First-principles data

ScUS3 [Cmcm]; DFT (r2SCAN); largest sphere-integrated spin magnetisation 2.44 μB
Sc4RuGa [P4/mmm]; DFT (r2SCAN); largest sphere-integrated spin magnetisation 0.44 μB
hexagonal Mn6AlP4 [P-6m2]; DFT (r2SCAN); largest sphere-integrated spin magnetisation 2.82 μB
rhombohedral LiRhF6 [R-3]; DFT (r2SCAN); largest sphere-integrated spin magnetisation 0.99 μB
monoclinic Li3MnSiO4(CO3) [P21/m]; r²SCAN+U; largest sphere-integrated spin magnetisation 3.32 μB
monoclinic CrV2S6 [P2/c]; r²SCAN+rVV10; largest sphere-integrated spin magnetisation 2.39 μB
SrTi4O8 [P-1]; r²SCAN+U; largest sphere-integrated spin magnetisation 0.64 μB; total energy of the lowest non-AM ordering minus that of the lowest AM ordering -13 meV per magnetic atom
BaTa(PO4)2 [C2/m]; DFT (r2SCAN); largest sphere-integrated spin magnetisation 0.38 μB
cubic Ba2AgTaO6 [Fm-3m]; DFT (r2SCAN); largest sphere-integrated spin magnetisation 0.64 μB
cubic Co2Zn3Si [Fd-3m]; DFT (r2SCAN); largest sphere-integrated spin magnetisation 0.62 μB
Mg4MnTe5 [I-4]; r²SCAN+rVV10; largest sphere-integrated spin magnetisation 4.41 μB
La3RhSi3 [C2/m]; DFT (r2SCAN); largest sphere-integrated spin magnetisation 0.19 μB